[PBEsol] Pb5SSe3Te (R3m, #160): lattice parameter a = 4.334 Å, lattice parameter c = 53.05 Å, ρ = 8.271 g cm⁻³, average nearest-neighbor distance ⟨dNN⟩ = 3.040 Å